Computed values

With r2SCAN ΔSCF on r2SCAN+rVV10 geometries, we obtain for a surface Al atom (bonded to 3 O, and to C of the adsorbate; 0.4 Å above the adsorbate-free surface's top heavy atom) beside intact adsorbed GaMe3 on clean α-Al2O3(0001) slab (adsorption density 0.73 nm⁻²) (remark: its lab check passed, but had no case like this; its calibration, in a metal, may not carry over; at best metastable, as a reacted form is lower) a BE(Al 2p3/2) relative to E_vac of the surface prior to adsorption (single-line experimental calibration) of 78.67 eV.